Calculated properties

- GaN (gallium nitride) (space group P63mc, #186), N PKA, wurtzite-type, 192-atom supercell at 0 K, recoil atom 4-fold coordinated by Ga, moving toward one bonding partner ~3° off their bond axis, 3° from head-on with a bonding partner, polar angle 71° from c, Ga atom 1.9 Å along the launch line and 0.1 Å off it: r2SCAN molecular dynamics highest kinetic energy reached by any atom except the primary knock-on atom after a recoil of 29.7 eV 12.7 eV
- AlF3 (aluminum fluoride), F PKA, α-AlF3, 2 Al neighbours, 176-atom supercell at 0 K, PKA ≈3° off a bond axis pointing away from that neighbour, 29° from the closest bond direction, 57° from c, impact parameter 0.8 Å with the F atom 5.0 Å ahead: r2SCAN molecular dynamics highest kinetic energy reached by any atom except the primary knock-on atom after a recoil of 11.9 eV 3.3 eV, highest kinetic energy reached by any atom except the primary knock-on atom after a recoil of 14.3 eV 4.0 eV, highest kinetic energy reached by any atom except the primary knock-on atom after a recoil of 17.2 eV 4.7 eV, highest kinetic energy reached by any atom except the primary knock-on atom after a recoil of 20.6 eV 5.6 eV, highest kinetic energy reached by any atom except the primary knock-on atom after a recoil of 24.8 eV 6.5 eV, highest kinetic energy reached by any atom except the primary knock-on atom after a recoil of 29.7 eV 7.7 eV
- ordered In0.5Ga0.5As, As PKA, CuAu-ordered zinc blende, struck atom bonded to 2 Ga and 2 In, 144-atom supercell at 0 K, kick along [-1 0.89 0.53], 12° off the nearest bond, aimed 0.5 Å wide of the Ga atom 2.4 Å ahead: r2SCAN molecular dynamics highest kinetic energy reached by any atom except the primary knock-on atom after a recoil of 6.91 eV 4.1 eV, highest kinetic energy reached by any atom except the primary knock-on atom after a recoil of 8.29 eV 5.0 eV, highest kinetic energy reached by any atom except the primary knock-on atom after a recoil of 9.95 eV 6.2 eV, highest kinetic energy reached by any atom except the primary knock-on atom after a recoil of 10.9 eV 6.9 eV, highest kinetic energy reached by any atom except the primary knock-on atom after a recoil of 11.9 eV 7.6 eV